{"formula": "4H-SiC", "sg": "P63mc", "case": "interstitial Ag, 4H polytype, charge 0, spin 1/2, about Cs symmetry, nucleus: Si with 3 C at 1.79 to 1.96 Å, 1 Ag at 2.15 Å and 3 Si at 2.44 to 2.55 Å, with the most spin", "xc": "r2SCAN on HSE06 geometries", "remark": "this charge is never the stable one; the isotropic part lacks core polarization", "²⁹Si isotropic hyperfine coupling constant [MHz]": -399, "anisotropic ²⁹Si hyperfine constant b (A∥ = a + 2b) [MHz]": -44.4}
{"formula": "Si", "case": "tellurium–sulfur complex (Te_Si–S_Si), charge +1, spin 1/2, about Cs symmetry, nucleus: Si with 4 Si at 2.35 to 2.37 Å, 5.87 Å from the atom with the most spin, mean of 2 alike", "xc": "r2SCAN on HSE06 geometries", "remark": "probably depends on the cell's size; sensitive to the k-mesh; the isotropic part lacks core polarization", "²⁹Si isotropic hyperfine coupling constant [MHz]": -15.7, "anisotropic ²⁹Si hyperfine constant b (A∥ = a + 2b) [MHz]": -0.54}